Calculated properties

- Ni₄BeB₄ (space group C2/c): r²SCAN net magnetization 0.00 μ_B/atom
- BaAl₄S₇ (space group P6₃mc): r²SCAN net magnetization 0.00 μ_B/atom